Computed values

Within HSEsol, orthorhombic P2S3 (Pmn21, No. 31) is found to have a theoretical max. energy gap near EF of 3.237 eV and a theoretical HOMO-LUMO gap of 3.237 eV.